Simulation summary

Formula, Case, Method, Theoretical energy gap [eV], lab value
cubic BN, uniaxially strained by +2% along [001], ωB97X, 10.96, "unstrained BN (zincblende, F-43m): band gap = 6.4 eV (300 K, indirect)"